{"formula": "Sc4V2O9(01-12) surface", "sg": "P-3c1, No. 165", "xc": "r2SCAN+U", "remark": "with the H2O split", "cation-site H2O adsorption energy [eV]": -1.51, "cation-site adsorption energy of CO relative to that of H2O [eV]": 0.63}
{"formula": "M-type lutetium tantalate(010) surface", "sg": "C2/c, No. 15", "xc": "r²SCAN", "cation-site H2O adsorption energy [eV]": -1.01, "cation-site NH3 adsorption energy [eV]": -0.97, "cation-site adsorption energy of H2O relative to that of NH3 [eV]": -0.04}
{"formula": "Y3VO6(21-34) surface", "sg": "R-3, No. 148", "xc": "r2SCAN+U", "remark": "with the H2O split", "cation-site H2O adsorption energy [eV]": -1.92, "cation-site adsorption energy of H2O relative to that of NH3 [eV]": -0.64}
{"formula": "spinel cadmium chromite(100) surface", "xc": "r2SCAN+U", "remark": "with the H2O split", "cation-site H2O adsorption energy [eV]": -1.26, "cation-site adsorption energy of H2O relative to that of NH3 [eV]": 0.02}
{"formula": "kappa-aluminum oxide(010) surface", "xc": "r²SCAN", "remark": "with the H2O split", "cation-site H2O adsorption energy [eV]": -2.42, "cation-site adsorption energy of H2O relative to that of NH3 [eV]": -0.28}
{"formula": "ScCrO3 (scandium chromite)", "sg": "R-3, No. 148", "case": "(11-20) facet, on: cation", "xc": "r²SCAN", "remark": "with the H2O split", "cation-site H2O adsorption energy [eV]": -2.45, "cation-site adsorption energy of H2O relative to that of NH3 [eV]": -0.78}
{"formula": "Ca6SiO8(100) surface", "sg": "Fm-3m, No. 225", "xc": "r²SCAN", "remark": "with the H2O split", "cation-site H2O adsorption energy [eV]": -1.05}
{"formula": "rock-salt quicklime(100) surface", "xc": "r²SCAN", "remark": "with the H2O split", "cation-site H2O adsorption energy [eV]": -0.98, "cation-site adsorption energy of H2O relative to that of NH3 [eV]": -0.50}
{"formula": "triclinic tungsten(VI) oxide(001) surface", "xc": "r²SCAN", "cation-site H2O adsorption energy [eV]": -0.99, "cation-site CO adsorption energy [eV]": -0.42, "cation-site adsorption energy of CO relative to that of H2O [eV]": 0.57}
{"formula": "GaTaO4 (gallium tantalate)", "sg": "C2/m, No. 12", "case": "(001) facet", "xc": "r²SCAN", "cation-site H2O adsorption energy [eV]": -1.04, "cation-site NH3 adsorption energy [eV]": -1.08, "cation-site adsorption energy of H2O relative to that of NH3 [eV]": 0.04}
{"formula": "SmMn2O5", "sg": "Pbam", "case": "(100) surface", "xc": "r2SCAN+U", "cation-site H2O adsorption energy [eV]": -1.24, "cation-site CO adsorption energy [eV]": -0.44, "cation-site adsorption energy of CO relative to that of H2O [eV]": 0.80}
{"formula": "HfV2O6(001) surface", "sg": "C2/m, No. 12", "case": "on: cation, u: V 2.5", "xc": "r2SCAN+U with 2.5 eV on V", "remark": "with the H2O split", "cation-site H2O adsorption energy [eV]": -0.81, "cation-site adsorption energy of H2O relative to that of NH3 [eV]": 0.11}
{"formula": "SnV3O9", "sg": "Cc", "case": "(010) surface", "xc": "r2SCAN+U", "cation-site H2O adsorption energy [eV]": -1.14, "cation-site NH3 adsorption energy [eV]": -1.59, "cation-site adsorption energy of H2O relative to that of NH3 [eV]": 0.45}
{"formula": "orthorhombic perovskite CaVO3(010) surface", "case": "on: cation", "xc": "r2SCAN+U", "remark": "with the H2O split", "cation-site H2O adsorption energy [eV]": -2.16, "cation-site adsorption energy of H2O relative to that of NH3 [eV]": -1.61}
{"formula": "Y2MnFeO6(11-3) surface", "sg": "P2_1/c, No. 14", "xc": "r2SCAN+U", "remark": "with the H2O split", "cation-site H2O adsorption energy [eV]": -1.54, "cation-site adsorption energy of H2O relative to that of NH3 [eV]": -0.37}
{"formula": "zircon gadolinium vanadate(100) surface", "xc": "r2SCAN+U", "cation-site H2O adsorption energy [eV]": -0.83, "cation-site NH3 adsorption energy [eV]": -0.93, "cation-site adsorption energy of H2O relative to that of NH3 [eV]": 0.10}